Calculated properties

Formula	Symmetry	Theory	Result
BaCaSi2	Amm2	DFT-r2SCAN	elastic constant (C11) 94.9 GPa; elastic constant (C12) 22.5 GPa; elastic constant (C13) 20.0 GPa; elastic constant (C22) 85.6 GPa; elastic constant (C23) 28.9 GPa; elastic constant (C33) 44.7 GPa
Sc2NbAlB8	P6/mmm	DFT-r2SCAN	electrons per atom (filled shells, B 2p) 2.6; band centre from the Fermi level (filled shells, B 2p) -4.85 eV
Y3Ni4	Cmcm	DFT-r2SCAN	permittivity at 633 nm (ε1) -2.7; permittivity at 633 nm (ε2) 20
Y3Ni2Zn	P4/mmm	DFT-r2SCAN	resistivity times mean free path along worst axis 23.1 ×10⁻¹⁶ Ω m²
Bi3VO7	P-1	DFT-r2SCAN	hole mass (at 5° from [110]) 8.7 m_e; hole mass (at 31° from [1−1−1]) 22 m_e; hole mass (at 9° from [1−11]) 38 m_e
Ba2BiIrO6	P-1	DFT-r2SCAN	Neel temperature 46 K; mean field temperature 66 K; Curie Weiss temperature 44 K; magnon bandwidth 29 meV; fastest magnon speed 5.8 km/s; slowest magnon speed 1.9 km/s
antiferroelectric KCN	-	r2SCAN shifted to the HSE06 gap	onset of direct absorption at 1 per μm 7.14 eV; calculated onset above band gap 0.25 eV; onset of direct absorption at 10 per μm 7.51 eV; direct absorption at 589 nm 0.00 per μm; efficiency of an ideal solar cell 0.5 μm thick by direct absorption 0.0 %
As5Te7I	Cm	r2SCAN+rVV10	mean electron mass 0.22 electron masses